Computed values

| formula | space group | case | theory | remark | migration energy barrier [eV] |
|---|---|---|---|---|---|
| rhombohedral LaAlO3 | R-3c | Cl migration by the vacancy mechanism, path: the lowest for long-range travel, on O's site, paired with a vacancy of O, charge +3 | HSE06 | the pair may not be bound; an unconfirmed saddle; not checked against measurements | 1.04 |